First-principles data

compound & space group & method & B_0 [GPa] & experiment \\
\hline
PtBa₂Ge & R3m, #160 & r²SCAN+rVV10 & 19 & - \\
CdSr₂AsP & Cmc2₁, #36 & r²SCAN+rVV10 & 48 & - \\
Sn₃PtPdRhLa₃ & P-6, #174 & r2SCAN & 96 & - \\
In₂Au₄ScLa & R-3m, #166 & r2SCAN & 90 & - \\
C₂₂H₁₉NOSe & P1, #1 & r²SCAN+rVV10 & 11 & - \\
Pt₃Ba₈P & R-3m, #166 & r²SCAN+rVV10 & 16 & - \\
titanium disulfide (TiS₂) & P6₃mc, #186 & r²SCAN+rVV10 & 41 & TiS2 (P-3m1): bulk modulus 45.9 GPa \\
HfLiRbS₃ & Cmcm, #63 & r2SCAN & 39 & - \\
C₂H₁₆N₄O₁₈P₂U₂ & P-1, #2 & r²SCAN+rVV10 & 29 & - \\
GaNi₁₂Cr₃ & P4/mmm, #123 & r2SCAN & 196 & - \\
ZnAuAgSr & R3m, #160 & r2SCAN & 53 & - \\
BaGeSiS4 & P21/m & r²SCAN+rVV10 & 30 & - \\